Al2GaIn2N5 (space group I-4m2) by PBEsol → hole effective mass mh* harmonically averaged over directions 0.339 m_e, G_VRH 81.34 GPa, isotropic Young's modulus in the Voigt–Reuss–Hill (VRH) scheme 210.4 GPa, c11 307.8 GPa, c12 63.29 GPa
Al4TaTi2 (space group I4/mmm) by r2SCAN → ρ 5.642 g/cm3, avg. NN distance rNN 2.627 Å, lattice constant a 6.553 Å, c-axis lattice parameter 5.273 Å, mean bond length between the Ta site and its 4 nearest neighbours 2.812 Å
BGa4P5 (space group R3m) by r2SCAN → average electron effective mass 0.23 m_e
Ti2Ni3Al (space group P4/mmm) by PBEsol → volume 12.7 Å³ per atom
Bi2LaMgNi2 (space group P-3m1) by r2SCAN (remark: without LO-TO splitting) → maximum zone-center phonon frequency (no LO-TO splitting) 223 cm⁻¹
CrSi2 (space group Fddd), +3% biaxial strain in the (001) plane, other dimensions held by HSE06 → theoretical minimum direct band gap 0.976 eV, energy difference ΔE with respect to the unstrained lattice 29.82 meV/atom, average in-plane stress (tensile positive) 12.79 GPa; vs observed: unstrained CrSi2 (P6222): smallest direct gap = 0.67 eV (optical absorption)
CuNi2W (space group P4/mmm) by vdW-DF-C09 → formation energy per atom 0.00 eV per atom
CaCuSnZn2 (space group Fmm2) by PET-OMAD-S (machine-learned potential) → volume 19.3 Å³ per atom
In2PbSn (space group I-4m2), -2% uniaxial deformation along [010] by r2SCAN → volume 27.9 Å³ per atom
ordered NiAl0.5Ga0.5 (space group P4/mmm) by PBEsol (remark: without LO-TO splitting) → maximum zone-center phonon frequency (no LO-TO splitting) 326 cm⁻¹
Ge8LiMg3 (space group R-3m) by r2SCAN → N(E) within ~0.4 eV of EF 0.132 states/eV per atom
Rb2CaZnF6 (space group Fm-3m) by r2SCAN (remark: doubtful) → hole effective mass mh* harmonically averaged over directions 2.149 m_e
LiRhS2 (space group P-3m1) by PBEsol → average electron effective mass 0.60 m_e
Gd2O7Si2 (space group C2/m), under biaxial strain of -0.75% in the (100) plane by HSE06 → theoretical energy gap 6.26 eV
Ca3S8SnSr3 (space group R-3m), uniaxial [11-20] strain of +3%, laterally clamped by PBEsol → theoretical minimum direct band gap 1.066 eV
AlF6Ir (space group R-3) by r2SCAN → ρ 6.127 g/cm3, avg. NN distance rNN 1.832 Å, lattice constant a 4.869 Å, c-axis lattice parameter 13.20 Å, average distance from Ir to its 6 nearest neighbors 2.018 Å, average distance from Al to its 6 nearest neighbors 1.806 Å